Simulation summary

* LiNbO3 (space group Amm2, #38): HSE06@PBE theoretical smallest direct gap 5.195 eV; vs measured: LiNbO3 (R3c): smallest direct gap = 3.8 eV (single crystal, optical absorption)
* alumotantite (AlTaO4), +0.8% isotropic strain within the (010) plane: GGA-PBEsol energy relative to the unstrained cell 1.786 meV/atom, mean in-plane stress, positive in tension 3.508 GPa
* TiSn2S3Se3 (space group P3m1), -2.4% biaxial strain in the (0001) plane, other dimensions held: r²SCAN+D3(BJ) density of states within about 0.2 eV of the Fermi level 0.074 states/eV per atom, energy relative to the unstrained cell 14.40 meV/atom, mean in-plane stress, positive in tension -4.228 GPa
* Cu2In2SnSb (space group P-4m2): GGA-PBE (remark: doubtful: it includes the strain energy of another functional's geometry) energy of formation 0.02 eV/atom
* spinel Y2CdS4, at 1.5 GPa: DFT-LDA hole mass (harmonic mean over directions) 0.469 m_e
* beta-NiGa: rev-vdW-DF2 (remark: without LO-TO splitting) top optical phonon 201 cm-1
* MgGeN2 (space group P3m1, #156): GGA-PBE shear modulus (Hill average) 70.11 GPa, Young's modulus (Hill average) 177.8 GPa, elastic constant C11 233.9 GPa, elastic constant C12 88.57 GPa, elastic constant C13 59.31 GPa, elastic constant C33 267.6 GPa
* RbNiCl3 (space group P63/mmc), +2% uniaxial strain along [0001], other dimensions held: PET-OMat-S+D3(BJ) (machine-learned potential) energy relative to the unstrained cell 1.689 meV/atom, uniaxial stress, positive in tension 1.111 GPa